Calculations on Mn$_2$FeGa (P4/mmm) with SevenNet-l3i5 (machine-learned potential) yield an E$_f$ of -0.05 eV atom⁻¹.
With DFT (PBEsol), we obtain for MnCN$_2$ (manganese carbodiimide) (P$\bar{6}$m2) (remark: doubtful: the gap is so narrow that the bands may be inverted) an electron band mass of 1.59 m₀.
With DFT (r2SCAN), we obtain for In4NPSb2 (P3m1) an E$_f$ of 0.02 eV atom⁻¹.
Calculations on NaGaCr$_2$O$_8$ (C2/m) ((100) in-plane biaxial strain of +3.6%, no out-of-plane cell relaxation) with DFT (PBEsol) yield a strain energy of 10.91 meV per atom and a direction-averaged in-plane stress σ$_{ip}$ (positive for tension) of 3.656 GPa.